First-principles data

1. a free-standing (010) film of 6 cation layers cut from polar orthorhombic (Pca21) Hf0.5Zr0.5O2, polar axis c, Hf and Zr in alternate planes, with 4 H2O taken up on each face per 27 Å² cell: r2SCAN on r2SCAN+rVV10 geometries (remark: the same calculation in r2SCAN+rVV10 missed its lab check) surface energy σ (mean of both faces, relative to the crystal and free H2O at 0 K) -0.9 J/m², average adsorption energy E_ads per H₂O molecule, referenced to the clean slab (negative if favourable) -1.177 eV
2. a free-standing (101) film of 3 cation layers cut from tetragonal (P42/nmc) ZrO2, indexed on a 3.6 × 3.6 × 5.2 Å cell, with 4 × (O replaced by 2 F) on each face per 45 Å² cell: PBEsol on r2SCAN+rVV10 geometries (remark: not checked against measurements; it may have no barrier to the lower form; only metastable) surface energy σ (mean of both faces, relative to the crystal and free HF and H2O at 0 K) -0.7 J/m², formation energy relative to bulk monoclinic P21/c and gas-phase HF and H₂O at 0 K -238.6 meV per cation, reaction energy ΔE_r of the pristine film with HF, releasing H₂O, per O replaced by 2 F (negative if favourable) -1.315 eV, absolute vacuum-level difference between the two surfaces 0.00 eV
3. a free-standing (101) film of 4 cation layers cut from polar orthorhombic (Pca21) HfO2, polar axis c, with 1 × (OH⁻ added on the positive face and H⁺ added on the negative face) per 36 Å² cell: PBEsol on r2SCAN+rVV10 geometries (remark: not checked against measurements) surface energy σ (mean of both faces, relative to the crystal and free H2O at 0 K) 1.2 J/m², relative energy ΔE taking the bulk m-phase (P21/c) and isolated H₂O at 0 K as zero 753.5 meV per cation, total energy of the corresponding bulk phase relative to the bulk m-phase (P21/c) 60.0 meV per cation, E(products) − E(reactants) per pair of charges put on the faces when the bare slab takes up H₂O -2.665 eV
4. free-standing β-Ga₂O₃ (2̄01) slab (C2/m phase) with 6 cation layers, indexed on a 12.2 × 3.0 × 5.8 Å cell, 2×1 cell, with 2 × (O replaced by 2 F) on each face per 45 Å² cell: PBEsol on r2SCAN+rVV10 geometries (remark: not checked against measurements) surface energy σ (mean of both faces, relative to the crystal and free HF and H2O at 0 K) -0.2 J/m², energy relative to the bulk β (C2/m) phase and free HF and H2O at 0 K -42.5 meV per cation, reaction energy ΔE_r of the pristine film with HF, releasing H₂O, per O replaced by 2 F (negative if favourable) -1.535 eV, absolute vacuum-level difference between the two surfaces 0.00 eV
5. pentamolybdenum trisilicide (Mo₅Si₃) (space group No. 140), (100)-oriented surface, outer planes as cut: Si2/Mo2/Mo2Si2/Mo2 at depths of 0.0/0.9/1.6/2.4 Å, axes: 9.7 × 9.7 × 4.9 Å: RPBE//rev-vdW-DF2 (remark: not checked against measurements) surface energy σ (at mid-range chemical potentials) 2.0 J/m²
6. a free-standing (110) film of 8 cation layers cut from cubic (fluorite, Fm-3m) CeO2, with 2 × (O replaced by 2 F) on each face per 42 Å² cell: LDA on r2SCAN+rVV10 geometries (remark: not checked against measurements) surface energy σ (mean of both faces, relative to the crystal and free HF and H2O at 0 K) -0.2 J/m², energy relative to the bulk cubic (fluorite, Fm-3m) phase and free HF and H2O at 0 K -58.9 meV per cation, reaction energy ΔE_r of the pristine film with HF, releasing H₂O, per O replaced by 2 F (negative if favourable) -1.979 eV, absolute vacuum-level difference between the two surfaces 0.00 eV
7. unsupported 3-cation-layer slab model of the rutile (P42/mnm) SnO₂ (001) surface, clean slab: HSE06 on r2SCAN+rVV10 geometries (remark: not checked against measurements) surface energy σ (mean of both faces) 2.2 J/m², energy relative to bulk rutile (P42/mnm) 2072.2 meV per cation, absolute vacuum-level difference between the two surfaces 0.00 eV
8. isolated TiO₂(101) slab of 4 cation layers cleaved from bulk anatase (I41/amd), (2×1) surface cell, 2 × (O → NH) substitution per face per 39 Å²: HSE06 on r2SCAN+rVV10 geometries (remark: not checked against measurements) surface energy σ (mean of both faces, relative to the crystal and free NH3 and H2O at 0 K) 1.3 J/m², total-energy change per substitution of NH for O on the bare film, with uptake of NH₃ and release of H₂O (negative when energetically favoured) 0.873 eV
9. platinum monosilicide (PtSi) (space group No. 62), (001)-oriented surface, outer planes as cut: Pt/Si/Si/Pt at depths of 0.0/0.7/1.7/2.3 Å, axes: 5.7 × 3.6 × 6.0 Å: r2SCAN+rVV10//rev-vdW-DF2 (remark: not checked against measurements) surface energy σ 2.4 J/m²
10. 7-cation-layer free-standing (100) slab of NaCl-type MgO (Fm-3m), clean surface, 3×3 supercell: r2SCAN on r2SCAN+rVV10 geometries (remark: not checked against measurements) surface energy σ (mean of both faces) 1.1 J/m², energy relative to the bulk rock salt (Fm-3m) phase 171.2 meV per cation, absolute vacuum-level difference between the two surfaces 0.00 eV
11. a free-standing (110) film of 4 cation layers cut from rutile (P42/mnm) GeO2, 2×1 cell, with 4 H2O taken up on each face per 36 Å² cell: one-shot HSE06 on r2SCAN+rVV10 orbitals and geometries (remark: the same calculation in r2SCAN+rVV10 missed its lab check) surface energy σ (mean of both faces, relative to the crystal and free H2O at 0 K) -0.6 J/m², average adsorption energy E_ads per H₂O molecule, referenced to the clean slab (negative if favourable) -0.891 eV
12. dinickel silicide (Ni₂Si) (space group No. 62), (102)-oriented surface, outer planes as cut: Ni/Ni2/Ni/Ni at depths of 0.0/0.5/0.7/0.8 Å, axes: 5.0 × 3.7 × 7.0 Å: r2SCAN+rVV10//rev-vdW-DF2 (remark: not checked against measurements) surface energy σ (at mid-range chemical potentials) 3.2 J/m²
13. Ni₂Al₃ (space group No. 164), (112̄1)-oriented surface, outer planes as cut: Ni/Al/Al/Ni at depths of 0.0/0.4/0.9/1.3 Å, axes: 4.0 × 4.0 × 4.9 Å: RPBE//rev-vdW-DF2 (remark: not checked against measurements) surface energy σ (at mid-range chemical potentials) 1.9 J/m²
14. rhodium aluminide (RhAl) (space group No. 221), (210)-oriented surface, outer planes as cut: Al/Rh/Al/Rh at depths of 0.0/0.7/1.3/2.0 Å: RPBE//rev-vdW-DF2 (remark: not checked against measurements) surface energy σ (at mid-range chemical potentials) 1.9 J/m²
15. free-standing (0001) film of 4 cation layers cut from layered hexagonal (P63/mmc) ZnO, pristine surface, indexed using lattice parameters 3.4, 3.4 and 4.4 Å: LDA on r2SCAN+rVV10 geometries (remark: not checked against measurements) surface energy σ (mean of both faces) 0.7 J/m², relative energy (bulk P63mc wurtzite taken as zero) 330.7 meV per cation, energy of the crystal that it was cut from relative to the bulk wurtzite (P63mc) phase 123.7 meV per cation, absolute vacuum-level difference between the two surfaces 0.00 eV
16. titanium(III) nitride (TiN) (space group No. 225), (601)-oriented surface, stepped surface with (100) terraces, unreconstructed: PBEsol (remark: not checked against measurements) surface energy σ 1.8 J/m²
17. molybdenum (Mo) (space group No. 229), crystal surface cut parallel to the (7 7 2̄) plane, stepped surface with (110) terraces, unreconstructed: RPBE on rescaled PBEsol geometries (remark: not checked against measurements) surface energy σ 2.8 J/m²
18. elemental ruthenium (Ru) (space group No. 194), (101̄5)-oriented surface, outer planes as cut: Ru/Ru/Ru/Ru at depths of 0.0/0.7/0.8/1.5 Å: rev-vdW-DF2 (remark: not checked against measurements) surface energy σ 3.4 J/m²